First-principles data

The (010) surface of CoAuSi2 (space group Pmc21) (12.0 Å film) was studied in GGA-PBE, where its density of states within about 0.2 eV of the Fermi level equals 0.586 states/eV per atom.

Pb₄SSe₂Te (space group C2/m, monoclinic) was studied in GGA-PBEsol, where its volume equals 29 Å³/atom.